Computed values

With r²SCAN, we obtain for a neutral Fe vacancy in L12 FePd3 (Pm-3m) a change of the net moment by a vacancy of -3.64 μB.